Calculated properties

crystal; space group; case; method; result
CaPbSSe; R3m; -; PBEsol; volume 25.7 Å³/atom
trigonal CsNaMoCl6; P312, no. 149; biaxially strained by +2.4% in the (0001) plane; PBEsol; "density of states within about 0.2 eV of the Fermi level 0.831 states/eV per atom; spin polarisation near the Fermi level 100 %; largest spin moment on one atom 1.429 μB; energy relative to the unstrained cell 2.125 meV/atom; mean in-plane stress, positive in tension 0.409 GPa"
Ba2Cu2STeSe; Cm; +2% biaxial strain in the (001) plane, other dimensions held; PBEsol; "energy relative to the unstrained cell 6.879 meV/atom; mean in-plane stress, positive in tension 2.104 GPa"
rhombohedral ordered AlP0.5Sb0.5; R3m, no. 160; biaxially strained by +2.4% in the (0001) plane; PBEsol on HSE06 bands + spin-orbit coupling; "electron mobility at 300 K (mean over directions) 1535 cm²/(V s); electron mobility at 300 K (in the strained plane, on average) 1679 cm²/(V s); hole mobility at 300 K (mean over directions) 555.6 cm²/(V s); hole mobility at 300 K (in the strained plane, on average) 769.3 cm²/(V s)"